Computed values

| formula | space group | system | theory | Bader charge of the Mg atom (defect charge +2) [e] |
|---|---|---|---|---|
| galena (PbS) | Fm-3m | interstitial Mg | r²SCAN+rVV10 | 1.66 |